Calculated properties

- orthorhombic YNiAl3 in Pnma, structure optimized with r2SCAN, axes chosen so that c > a > b: DFT-HSE06 ballistic conductance per unit area across the (001) plane 0.227 ×10¹⁵ S/m², ballistic conductance per unit area across the (100) plane 0.280 ×10¹⁵ S/m², ballistic conductance per unit area across the (010) plane 0.593 ×10¹⁵ S/m², ballistic conductance per unit area across the (110) plane 0.545 ×10¹⁵ S/m², ballistic conductance per unit area across the (101) plane 0.273 ×10¹⁵ S/m², ballistic conductance per unit area across the (011) plane 0.563 ×10¹⁵ S/m²
- bare Ru(0001), O atom (bonded to H and C, and to Ru of the surface; donating an H bond to O) of intact adsorbed acetylacetone (enol), coverage 0.99 per nm²: PBEsol ΔSCF on r2SCAN+rVV10 geometries (remark: its lab check passed, but had no case like this) O 1s core-level binding energy relative to E_F (calibrated against one experimental peak) 532.70 eV
- amorphous InGaZnO4 with a low mass density of 5.24 g cm⁻³, Ga atom (with a share of the trapped electrons; neighbours O at 1.86, 1.87 and 1.92 Å; nearest metal Ga at 2.44 Å; 1.45 Å from the defect) at an O vacancy (charge 0; the missing O was bonded to 2 Ga and 1 Zn; nearest metals Ga at 1.5 Å, Ga at 1.6 Å, Zn at 1.9 Å, Zn at 3.1 Å and Ga at 3.7 Å): r2SCAN ΔSCF (remark: not checked against measurements; a learned potential made the glass) Ga 2p core-level shift (CLS) from the mean Ga binding energy in the pristine film -0.14 eV
- OH-terminated amorphous Ta2O5 (4.7 OH nm⁻²), reaction C4H9S* + H2O → BuSH + OH* at a full inhibitor layer of butanethiol (bound by BuSH + OH* → C4H9S* + H2O; 3.1 per nm²), A = 1.27 nm² per cell: ωB97M-V//r2SCAN+rVV10 (remark: r2SCAN+rVV10 missed its lab check on layers' densities and losses; one patch of a glass that a learned potential made; the slab has a lower form) activation energy from the adsorbed state 0.72 eV, ΔE‡ relative to the separated reactants -0.17 eV, adsorbed-product state energy with respect to the isolated reactants -0.79 eV, ΔE, separated reactants → separated products 0.09 eV, energy required to desorb the gaseous product 0.88 eV